Calculated properties

[MS1] D022 trinickel aluminide (remark: doubtful: the average over energy may be far from the value at the Fermi level itself, and can even change the other way): N(E) within ~0.2 eV of EF = 1.375 states/eV per atom
[AM05] Br4Cs2I2Ti in Immm (remark: doubtful: it includes the strain energy of another functional's geometry): ΔEf = -1.44 eV per atom